Within GGA-PBE, SnGe6Pb (Pm) (+2% biaxial strain in the (100) plane, other dimensions held) (remark: doubtful) is found to have an electronic density of states near the Fermi level (within about 0.2 eV) of 0.125 states/eV per atom.
GdCuAl (P63mc) (on the lattice of GdCuSn) was studied in GGA-PBEsol, where its electronic density of states near the Fermi level (within about 0.2 eV) equals 0.975 states/eV per atom, its spin polarisation in the vicinity of the Fermi level equals -2.12 % and its largest local spin magnetic moment μ_spin equals 6.958 μB.
Within GGA-PBEsol, KNaGeAs2 (Ima2) is found to have a theoretical bandgap of 0.6 eV.
Within MS2, Ru2Co2Cu3Al7 (P4mm) (at 12 GPa) is found to have a magnetic moment per atom of 0.0 μB/atom.
Within GGA-PBEsol, RuNiGeSi (P21) (+0.5% uniaxial strain along [010]) is found to have a unit-cell edge length a of 4.625 Å, a lattice parameter b of 4.658 Å, a cell length c of 4.686 Å, a density ρ of 8.570 g/cm3, a mean NN distance of 2.399 Å and a distance from silicon to the closest atom in its first coordination shell of 2.402 Å.
Cs2Sr2Cl3Br3 (P-4m2) was studied in HSE06@PBE, where its theoretical minimum direct band gap equals 5.960 eV.
titanium(IV) oxide (TiO2) (P42/nmc) was studied in GGA-PBEsol (remark: without LO-TO splitting), where its maximum zone-center phonon frequency (no LO-TO splitting) equals 674 cm^-1. Experimentally, TiO2 (rutile, P42/mnm) has a highest zone-centre phonon of 24.78 THz (B2g mode, Raman scattering).
Within GGA-PBEsol, Li2H2SeO5 (P21) (-2.4% uniaxial strain along [001], other dimensions held) is found to have an E_strained − E_unstrained of 1.462 meV atom⁻¹ and an applied uniaxial stress (σ > 0 for tension) of -1.158 GPa.
Within GGA-PBEsol, ordered Ga0.875Al0.125Sb (P-4m2) is found to have a theoretical minimum direct band gap of 0.148 eV.
Within GGA-PBE, CrNbSe4 (P-6m2) (remark: doubtful: it includes the strain energy of another functional's geometry) is found to have a formation energy per atom of -0.6 eV atom⁻¹.
MoCr2Pb6 (C222) was studied in GGA-PBEsol (remark: not the ground state; doubtful), where its magnetic moment per atom equals 0.7 μB/atom.
InGaPAs (R3m) (+1.2% biaxial strain in the (0001) plane) was studied in PET-MAD-S 1.6 (machine-learned potential), where its softest optical mode frequency at q = 0 (negative if unstable) equals 60.91 cm^-1.
Co5NiGe3Si3 (Imm2) was studied in SevenNet-l3i5 (machine-learned potential) (remark: doubtful: it relaxed to a cell whose proportions differ from the given one's by over 8%), where its formation energy per atom equals -0.2 eV atom⁻¹.
Ni2AsI (R3m) was studied in GGA-PBEsol, where its electronic density of states near the Fermi level (within about 0.2 eV) equals 0.935 states/eV per atom and its mean Fermi speed equals 3.961 10⁵ m/s.
Within r2SCAN+SOC, NbWCN (Fdd2) is found to have an electronic density of states near the Fermi level (within about 0.4 eV) of 0.113 states/eV per atom.
Within GGA-PBEsol, HfTiMo2Si8 (Pm) (+1.6% biaxial strain in the (100) plane) is found to have a theoretical bandgap of 0.0 eV.
Within PET-OMat-S (machine-learned potential), Sr2GaAl2Ge (Pmm2) is found to have a softest optical mode frequency at q = 0 (negative if unstable) of 72.43 cm^-1.
Within GGA-PBEsol, CoPt2NiSi4 (Pm) is found to have a formation energy per atom of -0.7 eV atom⁻¹.
Within PET-MAD-S 1.6 (machine-learned potential), Cu6SnMoS8 (Pm) (+1% biaxial strain in the (001) plane) is found to have an atomic volume of 19 Å³ per atom.
Au2AgSn (P-6m2) was studied in GGA-PBEsol, where its atomic volume equals 21 Å³ per atom.
Within SevenNet-0 (machine-learned potential), AuAg2Cl3 (Cmcm) (remark: doubtful: it relaxed to a cell whose proportions differ from the given one's by over 8%) is found to have an atomic volume of 23 Å³ per atom.
Within GW (G0W0@PBE), rock-salt calcium monosulfide is found to have a theoretical minimum direct band gap of 5.075 eV. Experimentally, it has a smallest direct gap of 5.34 eV (NaCl structure, 2 K, at X).
Within HSE06@PBE, SnMgO2 (P4mm) (at 4 GPa) is found to have a theoretical minimum direct band gap of 2.506 eV.
Pb3SeTe2 (P3m1) was studied in PET-OMat-S (machine-learned potential) (remark: doubtful: it relaxed to a cell whose proportions differ from the given one's by over 8%), where its atomic volume equals 44 Å³ per atom.
Within PBE+U, Sr4Mn6WO16 (I-4m2) is found to have a unit-cell edge length a of 9.658 Å and a cell length c of 9.918 Å.
Within PET-OMAD-S (machine-learned potential), Mg6S3Se2Te (Cm) is found to have a modulus of rigidity (Hill average) of 14.72 GPa and a modulus of elasticity (Hill average) of 40.04 GPa.
Within DFT-LDA, ordered Mg0.5Hg0.5S (R3m) (+3% biaxial strain in the (0001) plane) is found to have an E_strained − E_unstrained of 13.20 meV atom⁻¹ and an average in-plane stress (tensile positive) of 3.120 GPa.
Within GGA-PBEsol, CoNi4Si10 (R-3m) (at 9 GPa) is found to have an atomic volume of 12 Å³ per atom.
Rb2Au2Ti2PN3 (Fmm2) was studied in PW91, where its electron effective mass m* equals 0.70 m₀.
BaZrS3 (P3m1) was studied in MACE-MPA-0 (machine-learned potential), where its formation energy per atom equals -1.5 eV atom⁻¹.
Sr3Ru2O7 (I4/mmm) (-3% uniaxial strain along [110]) was studied in GGA-PBEsol, where its average strain perpendicular to the loading direction equals 0.879 %.
Within GW (G0W0@PBE), zinc-blende carborundum (+1.2% uniaxial strain along [110]) is found to have a theoretical bandgap of 2.1 eV. Experiment gives unstrained SiC (β (cubic, 3C), F-43m) a band gap of 2.3 eV.